First-principles data

## Au$_{5}$SrBa$_{4}$ (P4/mmm, no. 123)
DFT-r2SCAN results
avg. Bader charge (Ba): 1.23 e
avg. Bader charge (Sr): 1.37 e
avg. Bader charge (Au): -1.25 e

## Y$_{5}$AsS$_{4}$ (Immm, no. 71)
DFT-r2SCAN results
avg. Bader charge (Y): 1.75 e
avg. Bader charge (As): -1.97 e
avg. Bader charge (S): -1.70 e

## Zn$_{3}$Ru$_{2}$La$_{4}$ (C2/m, no. 12)
DFT-r2SCAN results
avg. Bader charge (La): 1.00 e
avg. Bader charge (Ru): -1.16 e
avg. Bader charge (Zn): -0.56 e

## YIrGa4Al (P4/mmm)
DFT-r2SCAN results
avg. Bader charge (Y): 1.47 e
avg. Bader charge (Ir): -1.46 e
avg. Bader charge (Ga): 0.01 e
avg. Bader charge (Al): -0.04 e

## AlAu$_{2}$Nb$_{2}$ (Cmmm, no. 65)
DFT-r2SCAN results
avg. Bader charge (Nb): 0.69 e
avg. Bader charge (Au): -1.16 e
avg. Bader charge (Al): 0.94 e

## Ag$_{3}$Br$_{4}$ (I4$_{1}$/amd, no. 141)
r2SCAN+rVV10 results
avg. Bader charge (Ag): 0.57 e
avg. Bader charge (Br): -0.43 e

## Pd$_{12}$MnMg$_{3}$ (P4/mmm, no. 123)
DFT-r2SCAN results
avg. Bader charge (Mg): 1.62 e
avg. Bader charge (Mn): 0.98 e
avg. Bader charge (Pd): -0.49 e

## ScFeSr$_{2}$O$_{5}$ (Cmc2$_{1}$, no. 36)
r2SCAN+U results
avg. Bader charge (Sr): 1.57 e
avg. Bader charge (Fe): 1.76 e
avg. Bader charge (Sc): 2.06 e
avg. Bader charge (O): -1.39 e